First-principles data

1. monoclinic Mg3WO6 in P2_1/c: DFT-r2SCAN depth of the self-trapped electron's level 1.67 eV, electron self-trapping energy 0.64 eV
2. Ca3MoO6 in R-3: DFT-r2SCAN depth of the self-trapped electron's level 1.45 eV, electron self-trapping energy 0.60 eV, self-trapping energy of an electron on a metal or metalloid 0.60 eV
3. Al3NbO4(PO4)2 in C2221: DFT-r2SCAN depth of the self-trapped electron's level 2.33 eV, electron self-trapping energy 1.13 eV, depth of the level of an electron self-trapped on Nb 2.33 eV
4. tetragonal La2MoO6 in I4_1/acd: DFT-r2SCAN depth of the self-trapped electron's level 1.71 eV, electron self-trapping energy 0.80 eV
5. orthorhombic Sc2W3O12: DFT-r2SCAN depth of the self-trapped electron's level 1.83 eV, electron self-trapping energy 0.54 eV
6. PbTi(PO4)2 in C2/c: DFT-r2SCAN depth of the self-trapped electron's level 1.85 eV, electron self-trapping energy 0.85 eV
7. monoclinic KTh2(PO4)3 in C2/c: DFT-r2SCAN depth of the self-trapped electron's level 2.08 eV, electron self-trapping energy 0.98 eV, depth of the level of an electron self-trapped on Th 2.08 eV
8. monoclinic LiSrBiMoO6 in P2_1/m: DFT-r2SCAN depth of the self-trapped electron's level 2.27 eV, electron self-trapping energy 1.04 eV, self-trapping energy of an electron on a metal or metalloid 1.04 eV